Task: estimate the transition-state theory on optB88-vdW//r²SCAN+rVV10 (no better than guessing on published processes) result for the initial uptake of bis(cyclopentadienyl)ruthenium after the inhibitor bis(dimethylamino)dimethylsilane (100 Pa; a full layer wherever it stays) on clean TiN(100) vs. amorphous Si<sub>3</sub>N<sub>4</sub> (4.3 NH<sub>2</sub>/nm², 4.3 NH/nm²) (precursor partial pressure 10 Pa) (remark: r2SCAN+rVV10 missed its lab check on sticking probabilities; first steps on ideal surfaces, not a film's selectivity; one patch of a glass that a learned potential made; the limits are for a further step that takes 1 s or no time; the slab has a lower form; this approach missed its lab check on selectivity; uptake on TiN(100) is rough).
Answer: lower limit of log10 of the uptake rate on TiN(100) over that on Si3N4 (150 °C) 5.1, lower limit of log10 of the uptake rate on TiN(100) over that on Si3N4 (250 °C) 4.3, lower limit of log10 of the uptake rate on TiN(100) over that on Si3N4 (350 °C) 7.7, upper limit of log10 of the uptake rate on TiN(100) over that on Si3N4 (150 °C) 8.1, upper limit of log10 of the uptake rate on TiN(100) over that on Si3N4 (250 °C) 6.7 and upper limit of log10 of the uptake rate on TiN(100) over that on Si3N4 (350 °C) 10.7